Calculated properties

O vacancy next to 2 substitutional N on 2 neighboring O sites, near the interface of amorphous HfO2 on amorphous In2O3, distance from interface 1 into the amorphous HfO2: 0.0 Å
functional: HSE06
remark: one site in one model; involves a charge at which two N have bonded as N2 or its anion; the defect moves or rebonds away from this site; includes a wider rearrangement of the stack; an unsure charge correction; its depth differs with its charge; this method missed its lab check
transition level above valence band of amorphous In2O3 (+6/+5): 1.61 eV